RPA, on RPBE's structures predicts that the (001) surface of NdNi2Ge2 (I4/mmm) (sites: 1) has a S adsorption energy (RPA) of -2.62 eV.
RPA, on RPBE's structures gives the (111) AgCu4Tb surface (F-43m, #216) (sites: 1) a S adsorption energy (RPA) of -2.98 eV.
RPA, on RPBE's structures predicts that the (010) surface of Y2AuS (Cmcm) (sites: 1) has a S adsorption energy (RPA) of -1.25 eV.
RPA, on RPBE's structures gives the (111) Rh3Ce surface (Pm-3m, #221) (sites: 1) a S adsorption energy (RPA) of -3.00 eV.